monoclinic HfO2 (P21/c), F on O's site next to N on O's site, charge -1, spin 1/2, on the O site with 4 Hf at a mean 2.20 Å and the O site with 3 Hf at a mean 2.08 Å, about C1 symmetry, nucleus: Hf with 7 O at 2.05 to 2.23 Å, 3.38 Å from the atom with the most spin / DD-PBE0 on HSE06 geometries (remark: hardly checked against measurements for such a metal; the orbital term is left out, and may be large; the isotropic part lacks core polarization) / Hf-177 isotropic HFCC: 17.8 MHz / axial part (A∥ − A_iso)/2 of the ¹⁷⁷Hf hyperfine tensor: -1.00 MHz